{"formula": "ZnAu2F8", "sg": "P21/c, monoclinic", "case": "oxygen-for-fluorine substitution (O_F), 4e (0.07, 0.1, 0.19)", "xc": "r2SCAN with HSE06 band edges", "remark": "further charges may be stable", "(-1/0) acceptor level above the valence band [eV]": 3.16, "(-1/0) acceptor level below the conduction band [eV]": 0.76}
{"formula": "Ba4Ti3O10(001) surface", "sg": "I4/mmm, tetragonal", "case": "outermost layer BaO, subsurface TiO2, from the bulk band edges", "xc": "DFT-HSE06", "electron affinity χ [eV]": 0.54}